DFT results

scalar-relativistic CCSD(T) predicts that a free pair of neutral phosphorus and gallium atoms (lowest state identified, atoms colliding head-on, vs. initial relative kinetic energy) (remark: not checked against measurements) has a distance of closest approach (at 1000 eV) of 0.4843 Å and a distance of closest approach (at 3000 eV) of 0.3221 Å. scalar-relativistic LDA predicts that a free pair of neutral iodine and rhenium atoms (lowest state identified, atoms colliding head-on, vs. initial relative kinetic energy) (remark: not checked against measurements; lacks spin-orbit coupling, which matters here) has a distance of closest approach (at 1 eV) of 1.967 Å, a distance of closest approach (at 3 eV) of 1.897 Å, a distance of closest approach (at 10 eV) of 1.747 Å, a distance of closest approach (at 30 eV) of 1.538 Å and a distance of closest approach (at 100 eV) of 1.265 Å. scalar-relativistic PBE0 gives a free pair of neutral vanadium and osmium atoms (lowest state identified, atoms colliding head-on, vs. initial relative kinetic energy) (remark: not checked against measurements) a distance of closest approach (at 300 eV) of 0.841 Å, a distance of closest approach (at 1000 eV) of 0.632 Å and a distance of closest approach (at 3000 eV) of 0.4542 Å. scalar-relativistic r2SCAN gives an isolated pair of neutral Rh and Sb atoms (lowest electronic state found, head-on collision, by centre-of-mass energy) (remark: not checked against measurements) a distance of closest approach (at 1000 eV) of 0.712 Å and a distance of closest approach (at 3000 eV) of 0.514 Å.